According to rev-vdW-DF2, an adlayer of dmap on Al/Cu-terminated η2-CuAl(001) (axes b < c < a) (1.23 nm² cell, dmap: 1-dimethylamino-2-propoxide) (remark: not checked against measurements) has a mean formation energy per adsorbate (0.8 per nm², against CH4(g), H2O(g), NH3(g) and H2(g)) of 2.23 eV, a mean formation energy per adsorbate (1.6 per nm², against CH4(g), H2O(g), NH3(g) and H2(g)) of 2.22 eV, a mean formation energy per adsorbate (2.4 per nm², against CH4(g), H2O(g), NH3(g) and H2(g)) of 2.31 eV and a mean formation energy per adsorbate (3.2 per nm², against CH4(g), H2O(g), NH3(g) and H2(g)) of 2.73 eV.
At the HSE06 on r2SCAN+rVV10 geometries level, Ga-substituted Pbca ZrO₂ (antipolar orthorhombic), Ga/(all cations) = 12.5%, compensating O vacancy site fraction = 3.12% (clamped to the polar phase's (001) plane at -2% biaxial strain, in its own lowest orientation, one quasi-random Zr28Ga4O62 cell) (remark: not checked against measurements) shows an energy relative to the monoclinic film of 50.5 meV per formula unit.
According to PBEsol, Co at the Al position in wurtzite aluminum nitride [P6₃mc, No. 186] (charge +1, 5 unpaired electrons) has an on-site force constant of Co (softest direction) of 17.6 eV/Å², an on-site force constant of Co (intermediate direction) of 19.8 eV/Å² and an on-site force constant of Co (stiffest direction) of 19.8 eV/Å².
At the r2SCAN level, the F–Sn complex (Fᵢ–Sn_Si) in c-silicon (net spin 1 μB at charge 0 and 0 μB at charge -1, in a metastable form at charge 0) (remark: one charge is never the lowest (negative U); this method missed its lab check) shows a transition level above valence band (0/-1) of 0.11 eV and a transition level below conduction band (0/-1) of 0.66 eV.
At the HSE06 on r2SCAN geometries level, a Ga atom (bonded to 4 O; 3.07 Å from the defect) at interstitial H (charge -1; as H on metal; nearest metals Zn at 1.7 Å, Zn at 1.8 Å, Zn at 2.9 Å, Zn at 3.0 Å and Ga at 3.1 Å) in amorphous Ga-Zn oxide (Ga:Zn = 1:5) (remark: such values missed their lab check; a learned potential made the glass; usually not the lowest form at this charge) shows a quadrupole coupling C_Q of ⁷¹Ga of -13.1 MHz.
According to rev-vdW-DF2 on r2SCAN+rVV10 geometries, one Ti atom on free-standing pristine monolayer 1H-MoS2, at 6% biaxial tension (remark: the same calculation in r2SCAN+rVV10 missed its lab check; may not be converged; the highest hop lies on one face, not in the crossing) has an energy relative to the free atom (at the transition state for passing through) of -3.32 eV.
According to r2SCAN, a V_O–Cl complex near the Al₂O₃/Al₀.₂₅Ga₀.₇₅N(0001) interface (0.8 Å into the amorphous Al2O3 from interface 1, the Ga face, (0001), of Al0.25Ga0.75N against Al2O3) (remark: one site in one model; a nearby site is lower; a lower state of another sort isn't counted; a lower structure may be missing; not checked against measurements) has a passivation reaction energy (negative if exothermic) exchanging atoms with Cl2 molecules (Fermi level at mid-gap of Al0.25Ga0.75N) of -1.38 eV and a passivation reaction energy (negative if exothermic) from HCl, releasing 1/2 H2 (Fermi level at mid-gap of Al0.25Ga0.75N) of -0.41 eV.
According to HSE06 on r2SCAN geometries, a Zn atom (bonded to 4 O; 2.09 Å from the defect) at an O vacancy (charge +2; the missing O was bonded to 1 Ga and 2 Zn; nearest metals Zn at 2.1 Å, Zn at 2.3 Å, Ga at 2.9 Å, Zn at 3.1 Å and Zn at 3.2 Å) in amorphous In-Ga-Zn-O (In:Ga:Zn = 1:1:4) (remark: such values missed their lab check; a learned potential made the glass) has a quadrupole coupling C_Q of ⁶⁷Zn of 29.4 MHz.
According to DD-PBE0 on HSE06 geometries, the Ba–Ba complex (Ba_Hf–Ba_Hf) in baddeleyite-type hafnium dioxide (charge -1, spin 1/2, about C1 symmetry, nucleus: Hf with 7 O at 2.01 to 2.28 Å, 2.01 Å from the atom with the most spin) (remark: this charge is never the stable one) has a net spin on the atom (in its Voronoi cell) of -0.018 electrons.
At the r2SCAN+rVV10 level, the reaction Mg* + 2 Cl* + Hdmae(g) → Mg vacancy + MgCl(dmae)(g) + HCl(g) (dmae = 2-dimethylaminoethoxide) at a top Mg atom (originally bonded to 5 Cl) on MgCl2(10-14) (1.56 nm² cell) (remark: this method missed its lab check on which materials etch) shows an overall reaction energy per atom removed of 3.35 eV.
According to r2SCAN+rVV10, the band of the O-H stretch of weakly hydrogen-bonded OH bonded to Si and Sn (one mode per cell) at the reacting site after the step Sn-O-H* + HfCl4 → Sn-O-HfCl3* + HCl (earlier: SnCl4 binds at O-H and loses Cl as HCl, then H2O replaces the grafted group's Cl with OH, releasing HCl (three times)) on (101)-oriented alpha-cristobalite SiO₂ with 4.9 Q3 Si-OH surface sites per nm² (1.6 nm² cell) (remark: such values missed their lab check in r2SCAN+rVV10; the product may have lower forms; rough for a hydrogen-bonded group) has an anharmonic wavenumber (Morse estimate) of 3292 cm-1.
According to optB88-vdW//rev-vdW-DF2, the decomposition of surface-bound CCCHO to surface-bound CHCC and oxygen adatom on Rh(100) (remark: not checked against measurements) has a reaction energy (each species adsorbed separately) of 0.54 eV.
At the r2SCAN on PBEsol geometries level, amorphous-phase Ni₃₆Al₅₄O₁₀ (melt-quenched) (remark: its elements have begun to separate, so it may depend on the cell's size; a learned potential made the glass) shows a density of states at the Fermi level of 0.31 states/(eV atom).
At the r2SCAN level, niobium trialuminide [I4/mmm, No. 139] (D022 structure, under a constant hydrostatic pressure of 4 GPa, in tension along [001], other stresses relaxed, stress and strain counted from the hydrostatic state) shows a distance between the Al-Al neighbours that the load stretches most (at 0% tensile strain) of 2.848 Å, a distance between the Al-Al neighbours that the load stretches most (at 1% tensile strain) of 2.862 Å, a distance between the Al-Al neighbours that the load stretches most (at 2.5% tensile strain) of 2.883 Å, a distance between the Al-Al neighbours that the load stretches most (at 5% tensile strain) of 2.920 Å, a distance between the Al-Al neighbours that the load stretches most (at 7.5% tensile strain) of 2.958 Å and a distance between the Al-Al neighbours that the load stretches most (at 10% tensile strain) of 2.997 Å.
At the PBEsol level, randomly placed F atoms on N sites in hafnium mononitride [Fm-3m, No. 225] (2.9 per 100 lattice sites, or 6% of the N sites) shows a density of 14.0 g/cm³ and a volume change from the perfect crystal with as many sites (uncertain by 0.5 points or more) of 1.2 %.
At the TASK level, S_N at a two-Si-backed N dangling-bond site near the interface of Si₃N₄ with the polar faces of GaN (2.5 Å into the amorphous Si3N4 from interface 2, the N face, (000-1), of GaN against Si3N4) (remark: one site in one model; the glass itself may hold the carrier; the same calculation in HSE06 missed its lab check) shows a transition level above valence band of GaN (+2/0) of 0.87 eV.
At the RPBE//rev-vdW-DF2 level, the reaction Ir(C2H4)2Cp(g) + 9/16 N2H4(g) → Ir(s) + 7/8 CpH(g) + 7/4 C2H4(g) + 9/8 HCN(g) + 15/16 H2(g) (remark: this method missed its lab check, putting depositions too far uphill) shows an electronic reaction energy of 0.71 eV, a reaction free energy with each gas at 1 bar (200 °C) of -1.96 eV, a reaction free energy with each gas at 1 bar (300 °C) of -2.43 eV and a reaction free energy with each gas at 1 bar (400 °C) of -2.90 eV.
At the RPBE level, Li at the Ti position in rock-salt titanium monocarbide (remark: not checked against measurements) shows an isotropic principal value of the elastic dipole (positive if it expands the crystal) of 1.4 eV.
According to LAK on r2SCAN geometries, an O atom (neighbours Ga at 1.83 Å (which has 4 O), Ga at 1.83 Å (3 O), Zn at 1.97 Å (4 O); 2.88 Å from the defect) at an O vacancy (charge +1; the missing O was bonded to 2 Ga and 1 Zn; nearest metals Ga at 1.9 Å, Zn at 2.5 Å, Zn at 2.9 Å, Ga at 3.2 Å and Ga at 3.5 Å) in gallium zinc oxide (amorphous, 2 Ga per 1 Zn) (remark: not checked against measurements; a learned potential made the glass; this form is never the stable one in HSE06) has an isotropic ¹⁷O hyperfine coupling of -76.0 MHz, a principal ¹⁷O hyperfine value (smallest in size) of -62.0 MHz, a principal ¹⁷O hyperfine value (middle in size) of -63.0 MHz and a principal ¹⁷O hyperfine value (largest in size) of -104 MHz.
According to ωB97M-V/C-PCM//B3LYP-D4, the aqueous cleavage of the Si-N bond of Si(NH2)2(OH)-NHSiH3 (a cluster model of silicon nitride) by H3PO4 (3 further explicit waters, etchant at 1 mol/L, an alternative to the lowest path found, associative path) (remark: this method missed its lab check; ωB97M-V's Si-N barriers are far below those from measured etch rates) has a Gibbs energy barrier at 25 °C (largest rise from the reactants or any minimum reached first) of 55.4 kJ/mol.
According to binary-encounter-Bethe (BEB) theory on G0W0 levels//ωB97X-D3(BJ), gaseous InMe2(OH) (name: hydroxodimethylindium) (remark: this method missed its lab check) has a peak total electron-impact ionization cross section of 13.1 Å².
According to r2SCAN + one-dimensional multiphonon theory with HSE06 coupling, C at the La position in hexagonal lanthanum(III) oxide (net spin 1 μB at charge +2 and 0 μB at charge +1) (remark: the same atoms are lower as another defect; the host also self-traps holes; from an extrapolated curve; such values missed their lab check badly, and real capture can be far faster) has a direct multiphonon capture cross-section at 300 K (hole capture at charge +1) of 7.9e-21 cm².
At the RPBE level, a single Hf atom adsorbed at the B step edge (triangular microfacet) of Pd(111) (remark: the adatom is metastable, as it's lower once it enters or rearranges the surface; the slab's magnetism may be an artefact) shows an energy at the step's foot relative to the terrace of -1.233 eV.
At the HSE06-D3(BJ)//r2SCAN+rVV10 with a ωB97M-V cluster correction level, the reaction Ga(C2H5)3(g) → Ga(C2H5)2* + C2H5* (dissociative adsorption) at two bonded surface atoms (bare Ge and bare Ge) on otherwise hydrogen-covered germanium (110) surface (1.36 nm² cell) (remark: not checked against measurements) shows an adsorption energy before reaction (negative if bound) of -0.85 eV and a reaction energy (from the separated reactants to the product) of -2.29 eV.
According to HSE06 on r2SCAN+rVV10 geometries, Ru-doped 2H-MoS₂ (P63/mmc) with 4.17% of Mo sites substituted (7.7×10²⁰ cm⁻³) (bulk layered crystal, periodic array of neutral dopants, at the undoped r2SCAN+rVV10 lattice, site symmetry mm2, no spin-orbit coupling) (remark: not checked against measurements; another form is close in energy, and other methods may prefer it) has a shift on doping of the lowest level into which the conduction band edge splits of -0.169 eV, a spectral weight of the lowest level into which the conduction band edge splits of 15 %, a shift on doping of the second-lowest level into which the conduction band edge splits of 0.031 eV, a spectral weight of the second-lowest level into which the conduction band edge splits of 62 %, a shift on doping of the third-lowest level into which the conduction band edge splits of 0.130 eV and a spectral weight of the third-lowest level into which the conduction band edge splits of 10 %.
According to PBEsol, the band of the B-F stretch of F bonded to B and Mo (one mode per cell) at the reacting site before the step F* + BF2* → BF3 (earlier: BF3 dissociates at its bond to F) on bare Mo(110) (1.1 nm² cell) (remark: such values missed their lab check in r2SCAN+rVV10) has a harmonic wavenumber of 948 cm-1.
At the HSE06 level, Mo at the Ti position in rutile titania [P4₂/mnm, No. 136] (charge -1, spin 3/2, about D2h symmetry, nucleus: Mo with 6 O at 2.05 to 2.06 Å, part of the defect and with the most spin) (remark: transition-metal guests' couplings missed their lab check; the orbital term is left out, and may be large) shows a principal ⁹⁵Mo hyperfine value (smallest in size) of 77.0 MHz, a principal ⁹⁵Mo hyperfine value (middle in size) of 77.9 MHz, a principal ⁹⁵Mo hyperfine value (largest in size) of 80.9 MHz and a core-polarization part of the isotropic ⁹⁵Mo hyperfine coupling of 15.3 MHz.
At the r2SCAN+rVV10 on rescaled rev-vdW-DF2 geometries level, substitutional I at the Ni site 3.3 Å below the Ni/Si-terminated NiSi(010) surface (axes b < a < c) (remark: the same calculation in rev-vdW-DF2 missed its lab check on pure metals; metastable, as a structure with a displaced host atom lies over 1 eV lower; reference state: metastable, as a structure with a displaced host atom lies lower) shows a segregation energy (from the like site 5.0 Å deep, negative if this site is favored) of -0.35 eV.
At the LAK on r2SCAN geometries level, an O atom (bonded to 2 Ga and 1 Zn; 3.28 Å from the defect) (the higher in coupling of 2 such) at an O vacancy (charge +2; the missing O was bonded to 3 Ga and 1 Zn; nearest metals Ga at 1.9 Å, Ga at 2.3 Å, Zn at 2.5 Å, Ga at 2.8 Å and Ga at 3.0 Å) in gallium zinc oxide (amorphous, 5 Ga per 1 Zn) (remark: such values missed their lab check; a learned potential made the glass; includes a lasting rearrangement of the glass) shows a quadrupole coupling C_Q of ¹⁷O of 4.93 MHz.
According to TASK, interstitial O near the interface of orthorhombic Hf0.5Zr0.5O2(100) on amorphous SiO2 (0.4 Å into the orthorhombic Hf0.5Zr0.5O2 from interface 1, bonded to 1 Hf + 2 O at charge +2, bonded to 1 Hf + 1 Si + 1 Zr at charge -2) (remark: one site in one model; a metastable level in HSE06; the defect moves or rebonds away from this site; the same calculation in HSE06 missed its lab check) has a transition level above valence band of orthorhombic Hf0.5Zr0.5O2 (+2/0) of 0.46 eV, a transition level above valence band of orthorhombic Hf0.5Zr0.5O2 (0/-1) of 1.68 eV and a transition level above valence band of orthorhombic Hf0.5Zr0.5O2 (-1/-2) of 0.60 eV.
According to G0W0@ωB97X-D3(BJ)//ωB97X-D3(BJ), gaseous InMe2 (name: dimethylindium) (remark: not checked against measurements) has a binding energy of occupied level 7 (counted from the highest, with levels of like energy grouped) of 21.4 eV, a binding energy of occupied level 8 (counted from the highest, with levels of like energy grouped) of 21.7 eV, a binding energy of occupied level 9 (counted from the highest, with levels of like energy grouped) of 23.9 eV and a binding energy of occupied level 10 (counted from the highest, with levels of like energy grouped) of 24.1 eV.
According to HSE06 on r2SCAN geometries, a Zn atom (bonded to 4 O at 1.89 to 2.07 Å) in amorphous In-Ga-Zn oxide (In:Ga:Zn = 1:3:6) (defect-free, quenched sample 7) (remark: such values missed their lab check; a learned potential made the glass) has a quadrupole coupling C_Q of ⁶⁷Zn of 15.9 MHz.